DFT results

With DFT-PBEsol, we obtain for tin replacing indium (Sn_In) (site 1 of 3) in Ti6TaIn5 in No. 65 (6.67% Sn) an electronic density of states near the Fermi level (within about 0.4 eV) of 0.925 states/eV per atom.

With rev-vdW-DF2, we obtain for Nb2Sn2Te5SSe2 in No. 8 an electronic density of states near the Fermi level (within about 0.4 eV) of 0.532 states/eV per atom and a mixing enthalpy with respect to Pm NbSnS3Se and Pm NbSnTe3Se of 6.860 meV per atom.

With DFT-HSE06, we obtain for selenium replacing boron (Se_B) in YNi3AuB in No. 162 (1 in 6) an electronic density of states near the Fermi level (within about 0.4 eV) of 0.333 states/eV per atom.

With HISS, we obtain for a neutral Al vacancy (site 1 of 2) in Ag2Al in P-62m (27-atom cell) (remark: doubtful) an electronic density of states near the Fermi level (within about 0.4 eV) of 0.162 states/eV per atom.